Computed values

## •Ge(Ge)_3 with added SH near the interface between Al2O3 and Ge(001), depth 0.5 Å in the Ge, lower (001) face against Al2O3, interface 2
r2SCAN meta-GGA results
remark: one site in one model; the site was built around H, so may be tight; a lower structure may be missing; not checked against measurements
passivation reaction energy (negative if exothermic) exchanging atoms with orthorhombic S8 and H2 molecules (Fermi level at mid-gap of Ge): -0.24 eV
ΔE_rxn for passivation (H2S in, 1/2 H2 out, EF at Ge midgap, neg. = exothermic): 0.04 eV